At the r2SCAN level, Ag2SeO3 (space group P21/c) shows a bulk/shear modulus ratio of 5.42, a longitudinal speed of sound of 2.95 km/s, a shear-wave speed c$_s$ of 1.13 km/s, an average sound speed v$_{avg}$ of 1.29 km/s, a Θ$_D$ of 157 K and a minimum phonon thermal conductivity of 0.49 W m⁻¹ K⁻¹.

According to r2SCAN, CuSc2(P2O7)2 (space group P21/c) has a bulk/shear modulus ratio of 1.43, a longitudinal speed of sound of 5.99 km/s, a shear-wave speed c$_s$ of 3.60 km/s, an average sound speed v$_{avg}$ of 3.98 km/s, a Θ$_D$ of 494 K and a minimum phonon thermal conductivity of 1.3 W m⁻¹ K⁻¹.